Computed values

Compound; Symmetry; Functional; Bulk modulus K [GPa]
ordered SrMg0.5Zn0.5Bi2; I-4m2; DFT-PBEsol; 36